We ran rev-vdW-DF2 with HSE06 band edges on Hf on Al's site in InAl3P4 (space group P-43m) (an ordered alloy, with the pure elements as reservoirs) (remark: not checked against measurements) and found that its defect formation enthalpy with the Fermi energy at midgap is 0.79 eV and its favoured charge state with the Fermi energy at the middle of the band gap is 1 e.
We ran r2SCAN+rVV10 on rescaled rev-vdW-DF2 geometries on one Ir atom filling a monovacancy 2.1 Å beneath the Ru(0001) surface (remark: the same calculation in rev-vdW-DF2 missed its lab check on pure metals) and found that its E_sub (Ir replacing Ru, solid Ir and Ru as references) is -0.06 eV and its seg. energy (ref. like site at depth 4.2 Å, negative favors this site) is 0.19 eV.
When an In atom (bonded to 5 O; 2.87 Å from the defect) at an O vacancy with one H 2.6 Å away (charge -1; as H on metal; the missing O was bonded to 2 In and 1 Ga; the metals nearest to the vacant site are In at 1.4 Å, In at 1.9 Å, Ga at 2.2 Å, In at 3.4 Å and In at 3.4 Å) in a-InGaO (In:Ga = 2:1) is calculated with HSE06 on r2SCAN geometries (remark: such values missed their lab check, which had only other elements; a learned potential made the glass; metals trap two of the electrons, and in HSE06 such forms are almost never as stable as charge +1), the nuclear quadrupole interaction constant C_Q(¹¹⁵In) is 304 MHz.
When the Al(C2H5)3 + NiCl2 → Al(C2H5)3Cl + NiCl reaction with all species adsorbed on Al-terminated NiAl(100) is calculated with rev-vdW-DF2 (remark: this method puts whole depositions too far uphill), the reaction energy relative to isolated adsorbed species, without coadsorbate interactions is -0.05 eV.
When a Zn atom (bonded to 4 O at 1.96 to 2.00 Å) in amorphous In-Ga-Zn oxide (In:Ga:Zn = 3:1:1) (defect-free, quenched sample 8) is calculated with r2SCAN with semicore states (remark: such values missed their lab check; a learned potential made the glass), the ⁶⁷Zn quadrupolar coupling constant C_Q is 13.4 MHz.
When an In atom (bonded to 6 O; 3.87 Å from the defect) (the lower in coupling of 2 such) at an O vacancy with one H 5.5 Å away (charge +1; as H on metal; the missing O was bonded to 1 In and 2 Ga; the metals nearest to the vacant site are Ga at 1.8 Å, Ga at 2.1 Å, In at 2.3 Å, Ga at 2.8 Å and Ga at 3.3 Å) in amorphous In-Ga-Zn oxide (In:Ga:Zn = 2:3:1) is calculated with r²SCAN (remark: such values missed their lab check, which had only other elements; a learned potential made the glass), the nuclear quadrupole interaction constant C_Q(¹¹⁵In) is -379 MHz and the EFG asymmetry parameter η is 0.43.
We ran optB88-vdW//rev-vdW-DF2 on the reaction Rh(hfac)(CO)2* → Rh(hfac)(CO)* + CO* on Rh(111) precovered with 4.5 C2H5 per nm² (1.57 nm² cell, hfac: hexafluoroacetylacetonate) (remark: the same calculation in rev-vdW-DF2 missed its lab check on clean surfaces' barriers) and found that its transition-state energy relative to the adsorbed reactant is 0.18 eV, its apparent activation barrier, referenced to the gas-phase reactant is -2.22 eV and its difference in gas-referenced transition-state energy between the covered and clean surfaces (covered − clean) is 0.81 eV.
When the La–Si complex (La(Zr)–Si(Zr)) in m-zirconia (charge 0, spin 1/2, about C1 symmetry, nucleus: Zr with 7 O at 2.06 to 2.28 Å, 2.19 Å from the atom with the most spin) is calculated with r2SCAN on HSE06 geometries (remark: a lower, rearranged state exists; the isotropic part is numerically unsure by about 3 MHz; the isotropic part lacks core polarization; in a test radical the isotropic part was over 25% off the all-electron value), the isotropic component of the ⁹¹Zr hyperfine tensor is 6.86 MHz.
We ran PBEsol on the band of the Si-N stretch of NH2 bonded to Si (mixed with the motion of the slab's own bonds; 4 modes per cell) at the reacting site after the step N-H* + HfCl4 → N-HfCl3* + HCl on SiO2(101) (α-cristobalite, 4.9 NH2/nm²) (computational cell 1.6 nm² in area) (remark: such values missed their lab check in r2SCAN+rVV10; one of several forms of this termination; the product may have lower forms) and found that its intensity-weighted centroid of the harmonic frequencies is 860 cm-1.
When the reaction Si-O + H2S → Si-SH + H-O of one molecule with one Si-O bond in FSG (SiOF) with 7 at.% F (modeled as Si36F8O68) (for a single 1.62 Å bond selected for its low transition-state energy, attacked Si coordinated by 1 F and 3 O, leaving O by 2 Si, Si–O–Si angle 122°) is calculated with r2SCAN+rVV10 (remark: not checked against measurements; the glass is a bond-switching model), the ΔE(free molecule + empty glass → pre-reaction complex) is -0.04 eV.
When Si on B's site next to Si on B's site in h-BN (space group P63/mmc) (at the measured lattice, charge 0, atom: Si with 3 N at 1.74 to 1.75 Å and 1 B at 2.13 Å, part of the defect) is calculated with PBEsol ΔSCF on r2SCAN geometries (remark: such values missed their lab check; the frozen core may make Si's shifts 10 to 20% too large), the ΔEB(Si 2p) relative to Si_B (q = +1) is -2.44 eV.
We ran LAK on r2SCAN geometries on an O atom (bonded to 1 Ga and 3 Zn; 3.14 Å from the defect) at an O vacancy holding two H (charge +2; as one H on metal and a hydroxyl; the missing O was bonded to 2 Ga and 1 Zn; nearest metals Ga at 1.8 Å, Zn at 2.2 Å, Ga at 2.9 Å, Zn at 3.1 Å and Ga at 3.2 Å) in amorphous Ga-Zn oxide (Ga:Zn = 1:1) (remark: such values missed their lab check; a learned potential made the glass; the sign means little, as η is near 1) and found that its C_Q(¹⁷O) is 1.84 MHz.
When a Mo substitutional on Al (Mo(Al)) in alpha-alumina (charge +1, spin 1, about C1 symmetry, nucleus: O with 3 Al at 1.85 to 2.01 Å and 1 Mo at 1.99 Å, 1.99 Å from the atom with the most spin) is calculated with r2SCAN on HSE06 geometries, the ¹⁷O nuclear quadrupole coupling e²Qq/h is 2.02 MHz and the net spin within the atom's Voronoi cell is 0.098 electrons.
When the Ga–vacancy complex (Ga(In)–V(In)) in bixbyite indium oxide (charge-state-specific ground-state geometry) is calculated with HSE06 (remark: not checked against measurements), the (dE_f/dε_∥)_min over orientations, (001) biaxial strain, tension positive, q = -3, EF = E_VBM is -35 meV/%, the largest (most positive) strain derivative of the formation energy among defect orientations, (001) biaxial tension, charge state -3, Fermi level at the valence band maximum is -8 meV/%, the lowest slope of formation energy vs. tensile strain among defect orientations, uniaxial stress along [110], charge -3, Fermi level at the valence band maximum is -48 meV/% and the maximum strain derivative of the defect formation energy over orientations, uniaxial tension along [110], charge state -3, Fermi level at the VBM is 25 meV/%.
When an O atom (bonded to 2 In and 2 Zn; 3.72 Å from the defect) at an O vacancy with one H 2.0 Å away (charge -1; as H on metal; the missing O was bonded to 3 In and 1 Zn; the metals nearest to the vacant site are Zn at 1.5 Å, In at 2.0 Å, In at 2.3 Å, In at 2.8 Å and In at 3.0 Å) in a-InZnO (In:Zn = 1:1) is calculated with r²SCAN (remark: such values missed their lab check; a learned potential made the glass; it may ionize in a larger cell; metals trap two of the electrons, and in HSE06 such forms are almost never as stable as charge +1; the sign means little, as η is near 1), the C_Q(¹⁷O) is -1.60 MHz and the EFG asymmetry parameter η is 0.92.
When an Ar interstitial defect (Ar(i)) in Al1 Os1 (space group Pm-3m) (Ar partial pressure 1 bar, compound phases not considered) is calculated with r²SCAN (remark: not checked against measurements; the small cell strains the interstitial, raising its energy), the base-10 logarithm of the solid solubility of argon at 100 °C in atoms per matrix atom is -175.9, the base-10 logarithm of the solid solubility of argon at 400 °C in atoms per matrix atom is -100.3 and the base-10 logarithm of the solid solubility of argon at 800 °C in atoms per matrix atom is -65.2.